DFT results

Formula & Symmetry & System & Method & Remark & Result \\
\hline
tetragonal Br2Cl4Cs2Se & I4/mmm & (001) biaxial strain, ε = -1.5% & HSE06 & - & calculated smallest direct gap 3.215 eV \\
rhombohedral Ir2Zn3 & R-3m & - & LDA & - & density of states within about 0.2 eV of the Fermi level 0.896 states/eV per atom \\
monoclinic MgNi4Sb & C2/m & - & r2SCAN+rVV10 & - & density of states within about 0.2 eV of the Fermi level 0.658 states/eV per atom \\
MgSiO3 & Ibam & +2.25% shear strain between [001] and [010] & PBEsol & - & energy relative to the unstrained cell 1.016 meV/atom; shear stress 1.028 GPa \\
trigonal As2Li3Y & P-3m1 & - & LDA & - & volume 16.5 Å³ per atom \\
SnGe3 & P-4m2 & -0.5% biaxial strain in the (001) plane & GFN1-xTB (tight binding) & - & energy relative to the unstrained cell 0.361 meV/atom; mean in-plane stress, positive in tension -0.436 GPa \\
orthorhombic BeCd3SeTe3 & Pmm2 & - & LDA & - & volume 28.1 Å³ per atom \\
hexagonal B8InTa3 & P6/mmm & - & HSE06 & without LO-TO splitting & top optical phonon 864 cm⁻¹ \\
triclinic AsGa2PS6Se2 & P1 & - & PET-OMAD-S (machine-learned potential) & - & energy of formation -0.31 eV per atom \\
AgCd2GaO4 & I-42m & - & MACE-MPA-0 (machine-learned potential) & - & volume 15.6 Å³ per atom \\
tetragonal Au2MoZr3 & P4/mmm & - & PET-OMat-S (machine-learned potential) & - & volume 19.7 Å³ per atom \\
rhombohedral CaCd2Se4Zn & R3m & 4 GPa & HSE06 & - & lattice constant a 4.203 Å; lattice constant c 42.23 Å; density 4.983 g/cm³; mean distance to the nearest neighbour 2.550 Å; shortest distance from Se to its first shell of neighbours 2.411 Å; longest distance from Se to its first shell of neighbours 2.800 Å \\